DFT-PBE predicts that CaGe2O5 [P-1] (+3% uniaxial deformation along [010]) has an effective mass of electrons of 0.34 mₑ.
DFT-PBEsol gives PbGe3O8 [Cmmm] (remark: doubtful: the gap is so narrow that the bands may be inverted) an effective mass of electrons of 0.14 mₑ.
DFT (LDA) gives Zr3Ge3N8 [R3] an effective mass of electrons of 1.46 mₑ.
DFT-PBEsol predicts that ordered Si0.75Ge0.25O2 [R-3] (+3% (0001) biaxial strain, out-of-plane dimension fixed) has an effective mass of electrons of 0.31 mₑ.
DFT-PBEsol predicts that K2S2O4ClF [Pm] (under uniaxial strain of -3% in the [100] direction, other dimensions fixed) (remark: doubtful) has an effective mass of electrons of 0.41 mₑ.
DFT-PBEsol predicts that Hg3Mg3SeTe5 [P3m1] (remark: doubtful: the gap is so narrow that the bands may be inverted) has an effective mass of electrons of 0.04 mₑ.
DFT (LDA) predicts that GaScO3 [C2/m] has an effective mass of electrons of 1.08 mₑ.
DFT-PBEsol predicts that Pb3Sn2Se2Te3 [I4mm] (under uniaxial strain of +3% in the [110] direction, other dimensions fixed) has an effective mass of electrons of 0.50 mₑ.
vdW-DF-C09 gives ordered ZrGe0.5Si0.5O4 [C2/m] an effective mass of electrons of 0.40 mₑ.
PBE+D3(BJ) predicts that α-quartz SiO2 [P3221] (at 20 GPa) has an effective mass of electrons of 0.46 mₑ. When SiO2 (amorphous) is measured, the electron mass is 0.5 m_e (film, tunnelling effective mass, thermally grown thin oxide, Fowler-Nordheim tunnelling).
DFT-PBEsol predicts that Cd3Mg4O7 [Imm2] (under uniaxial strain of +1% in the [010] direction, other dimensions fixed) has an effective mass of electrons of 0.24 mₑ.
PBE+U+D3 predicts that CuAsC2O6 [R-3] has an effective mass of electrons of 1.62 mₑ.
mBJ gives SnGeSi2O8 [Imm2] an effective mass of electrons of 0.37 mₑ.
DFT-PBE predicts that ScGe2SbTe5 [P3m1] (-0.75% equibiaxial strain in (0001)) (remark: doubtful) has an effective mass of electrons of 0.47 mₑ.
rev-vdW-DF2 gives Sn2ZrTiO6 [Pmm2] (+3% uniaxial strain along [010]) (remark: doubtful) an effective mass of electrons of 0.53 mₑ.
DFT-r2SCAN gives ordered Cd0.5Zn0.5Te [Cm] (-1.5% equibiaxial strain in (001)) an effective mass of electrons of 0.11 mₑ.